Computed values

Formula  System  Functional  Local magnetic moment in the atomic spheres of the Ru at 109.38 fs [μB]  Local magnetic moment in the atomic spheres of the Ru at 139.52 fs [μB]  Local magnetic moment in the atomic spheres of the Ru at 175.38 fs [μB]  Local magnetic moment in the atomic spheres of the Ru at 223.38 fs [μB]
pristine ruthenium (10-10) surface  recoil ejection of Ru from the surface, one trajectory following a 8.884 eV push of Ru directly away from the surface along its normal, 10 Ru-Ru bonds holding it, 0.68 Å beneath the uppermost atom, 0.92 nm² cell at 0 K  r2SCAN molecular dynamics  3.00  3.09  3.17  3.24